DFT results

At the r2SCAN+rVV10 level, the reaction SiH4(g) + H* → SiH3* + H2(g) (exchange with a surface group; the molecule's Si atom gives one of its own H atoms to the leaving group, and takes the surface's) at a surface Si atom on H-passivated Si(001)-(2×1) with −1.5% biaxial in-plane strain (2.29 nm² supercell) (remark: not checked against measurements) shows an activation barrier from the adsorbed state of 2.39 eV, a saddle-point energy relative to the separated reactants of 2.21 eV, a ΔE‡_rev (adsorbed products) of 2.40 eV and an overall reaction barrier, maximum energy rise from any state to a subsequent state, including product desorption of 2.39 eV.
At the HSE06-D3(BJ)//r2SCAN+rVV10 level, the etch step (*O)SiF3 + HF(g) + H2O(g) → *OH + H2O(g) + SiF4(g) (HF breaking the last Si-O back bond, with H2O as the proton's relay; once the site has reacted with 2 HF) on amorphous SiO2 with a surface OH concentration of 4.1 × 10¹⁴ cm⁻² (Si site with initial d(Si–F) = 1.56, 1.57, 1.57 Å and d(Si–O) = 1.60 Å, 1.45 nm² supercell) (remark: r2SCAN+rVV10 missed its lab check on barriers; a higher saddle may lie on the way; a lower path may exist; one patch of a glass that a learned potential made; one site of one small amorphous model; the saddle covers only a later part of the step; the saddle covers only part of the step; the surface is metastable, as it has a lower form) shows an intrinsic activation energy (relative to the adsorbed reactant) of 0.78 eV, a transition-state energy vs. reactants at infinite separation of -0.32 eV, a barrier for the reverse step, starting from the adsorbed products of 0.44 eV and an overall activation energy with desorption included, taken as the largest climb from any state to a later one of 0.93 eV.